DFT results

1. Ag2Al2TeS3 [C2], F on S's site, site 4c at 0.25 0.29 0.7: DFT-HSE06 charge-state transition level (1+/1-) referenced to the VBM 2.04 eV, charge-state transition level (1+/1-) under the CBM 0.55 eV
2. K₄B₁₀O₁₅(OH)₄ [C2/c, monoclinic], Cl_O defect, Wyck. 8f, x/a = 0.02, y/b = 0.21, z/c = 0.63: r²SCAN with HSE06 band edges charge-state transition level (1+/1-) referenced to the VBM 4.80 eV, charge-state transition level (1+/1-) under the CBM 2.21 eV
3. chalcopyrite cadmium tin arsenide, Sb_Sn defect, at the chemical potential limit most favorable to the defect: r²SCAN+rVV10 with HSE06 band edges formation energy with the Fermi level at midgap 0.33 eV
4. Sr₃AlO₄F (112) [I4/mcm, tetragonal], outermost layer a half layer of Sr₄O₂, subsurface 2 O, from the bulk band edges: DFT-r2SCAN EA -2.07 eV
5. Au₁₋ₓAlₓ (x = 0.746) [Fm3̄m, cubic], random alloy: DFT-r2SCAN formation energy from the elements -0.14 eV atom⁻¹
6. barium monofluorophosphate (BaPO₃F) [P2₁/c, monoclinic], (110)-oriented surface, outermost layer F, subsurface O and O, from the bulk band edges: DFT-r2SCAN ionisation energy 7.17 eV
7. ZrCr₂ (110) [I4₁/amd, tetragonal], outermost layer Zr, subsurface 2 Cr: DFT-r2SCAN work function φ 3.66 eV
8. thortveitite-type magnesium pyroarsenate (010) [C2/m, monoclinic], outermost layer Mg, subsurface 2 O, from the bulk band edges: DFT-r2SCAN ionisation energy 7.65 eV
9. Ca(VₓSc₁₋ₓ)₂O₄ (x = 0.625) [P2₁/c, monoclinic], random alloy: r²SCAN+U average magnitude of the local V spin moment (atomic spheres) 1.50 μ_B
10. Cu₂CdGeSe₂S₂ (101) [C2, monoclinic], outermost layer CuS, subsurface CdGeSe₂, from the bulk band edges: DFT-HSE06 ionisation energy 5.81 eV
11. AgPtTeO₆ (001) [C2/c, monoclinic], outermost layer 3 O, subsurface PtTe, from the bulk band edges: DFT-HSE06 EA 7.79 eV
12. ordered CdTe₀.₇₅Se₀.₂₅ [R3m, rhombohedral], V_Se defect: r²SCAN+rVV10 with HSE06 band edges (remark: further charges may be stable) charge-state transition level (2+/0) referenced to the VBM 0.65 eV, charge-state transition level (2+/0) under the CBM 0.55 eV
13. Mg3Ta6O11 [P-3m1], (01-11) surface, ending in Mg over Ta: DFT-r2SCAN work function φ 1.60 eV
14. gallium nitride (GaN), P_N-O_N: DFT-HSE06 (remark: shallow levels aren't counted) q (only stable state) 1 e
15. MgZrNi₂Bi₂ (101) [I4̄2d, tetragonal], outermost layer a half layer of Ni, subsurface MgBi, from the bulk band edges: DFT-r2SCAN EA 3.67 eV
16. MgInAlTe₄ [I4̄, tetragonal], V_In defect: r²SCAN+rVV10 with HSE06 band edges (remark: further charges may be stable) zero-phonon energy for electron capture at a centre of charge 0 1.13 eV, Franck-Condon shift dFC for capture of an electron by a center of charge 0 0.64 eV, mean phonon energy Eph for capture of an electron by the 0 charge state 17 meV, HR factor S, lower limit (e⁻ capture, charge state 0) 38.8, classical electron capture barrier ΔEb (initial charge 0) 0.09 eV, luminescence peak if a centre of charge 0 captures an electron radiatively 0.49 eV